According to optB88-vdW//r2SCAN+rVV10, the reaction N-H* + HfCl4 → N-HfCl3* + HCl at a full inhibitor layer of acetic acid (bound by AcOH + NH2* → C2H3O2* + NH3; 4.3 per nm²) on amorphous Si3N4 with 4.3 NH2 and 4.3 NH per nm² (1.16 nm² cell) (remark: not checked against measurements; its edge-sharing tetrahedra may be unusually reactive; one patch of a glass that a learned potential made; the slab has a lower form) has a transition-state energy referenced to the reactants at infinite separation of 0.35 eV, an activation barrier relative to the adsorbed state of 2.10 eV, a change in transition-state energy due to the inhibitor (inhibited − uninhibited, most favorable site on each) of 1.57 eV, an energy change of reaction from isolated reactants to adsorbed products of 0.29 eV and a reaction energy including product desorption, relative to the separated reactants of 0.34 eV.

According to rev-vdW-DF2//r2SCAN+rVV10, the reaction Ru(tmm)(CO)3 → Ru(tmm)(CO)2* + CO (Ru(tmm)(CO)3 = tricarbonyl(trimethylenemethane)ruthenium) at a full inhibitor layer of acetylacetone (enol) (bound by Hacac + OH* → C5H7O2* + H2O; 3.3 per nm²), less one molecule per cell, on a-HfO₂ (6.7 OH/nm²) (1.19 nm² periodic slab model) (remark: not checked against measurements; from a constrained structure, not a true saddle; one patch of a glass that a learned potential made) has a transition-state energy referenced to the reactants at infinite separation of 2.04 eV, an activation barrier relative to the adsorbed state of 2.46 eV and a change in transition-state energy due to the inhibitor (inhibited − uninhibited, most favorable site on each) of 1.15 eV.